Calculated properties

| Crystal | Space group | System | Method | Remark | Result | experimental value |
|---|---|---|---|---|---|---|
| CrMnPt₄Al₂ | P4/mmm, #123 | - | PBEsol | not the ground state; doubtful | magnetocrystalline anisotropy energy (MAE, easy axis positive) -0.151 meV per atom; magnetocrystalline anisotropy energy density (positive for an easy axis) -1.709 MJ/m³ | - |
| HfCo₅ | Cmmm, #65 | - | PBEsol | - | computed VBM–CBM gap 0.00 eV | - |
| Y4Co2InGa3 | Cm | +1.5% uniaxial strain along [010] | LDA | - | mean density of states in a window of roughly ±0.2 eV centred on EF 0.939 states/eV per atom | - |
| LuTiNO₂ | Imma, #74 | - | r2SCAN | - | CBM effective mass 0.67 m_0 | - |
| HgMg₂S₂Te | P3m1, #156 | - | r2SCAN-L | - | computed VBM–CBM gap 0.00 eV | - |
| AgZnPO4 | I-4 | - | SevenNet-0 (machine-learned potential) | without LO-TO splitting | highest phonon wavenumber at q = 0 (without LO–TO splitting) 938 1/cm | - |
| Sn₃GePb₁₀ | R3m, #160 | - | r2SCAN | - | V/N 39.1 Å³/atom | - |
| Zr₄C₂AsSe | P6̄m2, #187 | - | r2SCAN+rVV10 | - | mean density of states in a window of roughly ±0.2 eV centred on EF 0.365 states/eV per atom | - |
| Hg₂Cd₂S₃Se | Pmm2, #25 | - | CAM-B3LYP | - | computed lowest direct bandgap 3.546 eV; median optical transition energy 8.766 eV | - |
| C₁₀H₆S₂ | P1̄, #2 | constrained to the C₁₀H₆Se₂ lattice | rVV10 | - | CBM effective mass 1.70 m_0 | - |
| PdPt5 | C2/m | -2.25% uniaxial strain along [010], other dimensions held | EAM (force field) | - | strain energy Es 9.969 meV per atom; uniaxial stress σ (positive in tension) -9.837 GPa | - |
| NaAgTlPO₄ | I4̄, #82 | constrained to the KNaTlPO₄ lattice | LDA | - | directionally averaged hole effective mass (harmonic mean) 2.154 m_0 | - |
| zinc telluride | R3m, #160 | - | TM | - | CBM effective mass 0.11 m_0 | ZnTe (cubic, F-43m): electron mass 0.122 m_e |
| LaPtPdIn2 | P4/nmm | - | PET-OMat-S (machine-learned potential) | - | V/N 23.1 Å³/atom | - |
| Cs2PoI6 | Fm-3m | +4.5% biaxial strain in the (110) plane, other dimensions held | HSE06 | - | computed VBM–CBM gap 2.43 eV | - |
| MgK₂SiTeSe₃ | Cm, #8 | - | r2SCAN | - | V/N 28.6 Å³/atom | - |
| Cd2SnMgO4 | Imm2 | - | r2SCAN | - | CBM effective mass 0.67 m_0 | - |
| 1T-niobium diselenide | - | -1.2% strain applied along the [112̄0] axis | HSE06+D3(BJ) | - | mean density of states in a window of roughly ±0.2 eV centred on EF 0.404 states/eV per atom; average Fermi velocity 6.751 10⁵ m/s; strain energy Es 1.454 meV per atom; uniaxial stress σ (positive in tension) -1.908 GPa | - |
| VMo2S4 | C2/m | - | HSE06 | - | mean density of states in a window of roughly ±0.2 eV centred on EF 0.137 states/eV per atom; degree of spin polarisation around EF 14.23 %; highest spin moment of any atom 2.438 μB | - |
| TiMo₂TaS₈ | P6̄m2, #187 | +0.8% strain applied along the [11̄00] axis | r2SCAN+D3(BJ) | - | V/N 18.6 Å³/atom | - |
| Rn | Im3̄m, #229 | at 3 GPa | HSE06+D3 | - | V/N 49.8 Å³/atom | - |
| Al3In2P2Sb3 | Cm | - | PET-OMat-S (machine-learned potential) | - | frequency of the lowest Γ-point optical mode (negative values denote imaginary frequencies) 56.64 1/cm | - |
| ZrMnO₄ | P2₁/c, #14 | at 6 GPa | r2SCAN | - | highest spin moment of any atom 2.766 μB | - |
| SnGeS₂Se₂ | - | freestanding sheet | LDA | - | IP 6.22 eV | - |